DFT results

When AlBN2 (space group P-6m2, #187) (at 4 GPa) is calculated with r2SCAN, the electron effective mass m* is 0.63 m_e.
We ran revPBE+D3(BJ) on In2Al3P2As3 (space group Imm2) (on the lattice of Ga2Al3P2As3) (remark: doubtful) and found that its electron effective mass m* is 0.32 m_e.
We ran PBEsol on BiS2 (space group C2/m, #12) and found that its electron effective mass m* is 0.35 m_e.
When alpha-BLiO2 (at 2 GPa) is calculated with PBEsol, the electron effective mass m* is 0.63 m_e.
We ran RPBE on Li2NbO6Ta (space group R3, #146) (+2.4% [11-20] uniaxial strain) and found that its electron effective mass m* is 0.98 m_e.
We ran r2SCAN on BGa4N6Y (space group P3m1, #156) and found that its electron effective mass m* is 0.23 m_e.
When BiLiO6Sn2 (space group R3, #146) is calculated with AM05, the electron effective mass m* is 0.99 m_e.
When cubic Cl3CsPb (space group Pm-3m, #221) is calculated with PBEsol, the electron effective mass m* is 0.25 m_e.
When Ta2O5 (space group Cmmm) (-1.5% biaxial strain in the (010) plane, other dimensions held) is calculated with PBEsol (remark: doubtful), the electron effective mass m* is 0.38 m_e.
We ran PBEsol on Au2CaO4 (space group I41/a, #88) (in the SrAu2O4 lattice) and found that its electron effective mass m* is 2.74 m_e.
When Al6P5As (space group P3m1) is calculated with PBE (remark: doubtful: the result may have an error that comes from the set-up or the analysis), the electron effective mass m* is 0.33 m_e.
When AlInO3 (space group R3c, #161) is calculated with LDA, the electron effective mass m* is 0.30 m_e.